Simulation summary

Task: estimate the DFT-PBEsol result for Ge_{C} (next to 4 Si) in C5 Si4 Ti1 (Imm2, No. 44) (1 in 25) (remark: doubtful: the cell isn't fully relaxed).
Answer: substitutional energy 2.93 eV

Q: What does r²SCAN+D3(BJ) give for a substitutional vanadium impurity at the Ti site in 1T-TiTe2 (P-3m1, No. 164) (1 in 9)?
A: The substitutional energy is 1.15 eV.

Task: estimate the DFT (r2SCAN) result for Ir_{Al} in FeSi-type PtAl (1 in 32).
Answer: substitutional energy 3.42 eV

Q: What does hybrid DFT (HSE06) give for Ga substituting for Ge in GeI2 (P63mc) (1 in 8) (remark: doubtful: it includes the strain energy of another functional's geometry)?
A: The substitutional energy is 0.10 eV.

Task: estimate the DFT-PBEsol result for Ru_{Fe} in strontium titanium iron oxide (Sr3TiFe2O9) (P-3m1, No. 164) (1 in 6).
Answer: substitutional energy 0.93 eV

Task: estimate the r²SCAN+D3(BJ) result for Sc_{Hf} (site 3 of 4) in ordered HfS0.25Se0.75Te (Pm, No. 6) (1 in 8).
Answer: substitutional energy -0.37 eV

Task: estimate the DFT-PBEsol result for Cd_{Li} in lithium scandium hafnium oxide (LiScHf2O6) (R3, No. 146) (1 in 4).
Answer: substitutional energy 4.38 eV

Q: What does DFT-PBEsol give for Mg_{Na} (4-fold site) in intermetallic Na10SrSn12 (I-43m, No. 217) (1 in 20) (remark: doubtful)?
A: The substitutional energy is 0.56 eV.

Task: estimate the vdW-DF-cx result for S_{O} (site 1 of 4) in magnesium tungsten oxide (MgW2O6) (Pmn2_1, No. 31) (1 in 24) (remark: doubtful: it includes the strain energy of another functional's geometry).
Answer: substitutional energy 3.66 eV

Q: What does DFT-PBEsol give for P substituting for S (next to 1 Ag and 3 In) in AgInS2 (Pmn21) (1 in 16)?
A: The substitutional energy is 0.63 eV.

Q: What does MS1 give for Pb substituting for Al in La5Pd2Al (Fmmm) (1 in 4) (remark: doubtful: it includes the strain energy of another functional's geometry)?
A: The substitutional energy is -1.08 eV.

Q: What does DFT (r2SCAN) give for Sb substituting for Sn in Pd5SnP (P4/mmm) (1 in 4)?
A: The substitutional energy is 0.60 eV.